[r2SCAN+rVV10] tetragonal (P42/nmc) HfO2 with Zr on 25% of the cation sites, with the dopants filling adjacent cation planes in turn, normal to the polar phase's a axis, stress-free, Hf24Zr8O64 cell: effective coordination number of Zr = 6.6, mean interatomic distance from Zr to its bonded neighbors = 2.149 angstrom, effective coordination number of Hf = 6.6, mean interatomic distance from Hf to its bonded neighbors = 2.142 angstrom, effective coordination number of O = 3.3, mean interatomic distance from O to its bonded neighbors = 2.144 angstrom
[r2SCAN+rVV10] monoclinic (P21/c) ZrO2, clamped to the polar phase's (011) plane at +1% biaxial strain, in its own lowest orientation: effective coordination number of Zr = 6.4, mean interatomic distance from Zr to its bonded neighbors = 2.132 angstrom, effective coordination number of O = 3.3, mean interatomic distance from O to its bonded neighbors = 2.131 angstrom
[r2SCAN+rVV10] non-polar orthorhombic (Pbcn) HfO2 with Zr on 75% of the cation sites, with the dopants filling adjacent cation planes in turn, normal to the polar phase's a axis, stress-free, Zr24Hf8O64 cell: effective coordination number of Zr = 5.8, mean interatomic distance from Zr to its bonded neighbors = 2.095 angstrom, effective coordination number of Hf = 5.8, mean interatomic distance from Hf to its bonded neighbors = 2.085 angstrom, effective coordination number of O = 2.9, mean interatomic distance from O to its bonded neighbors = 2.092 angstrom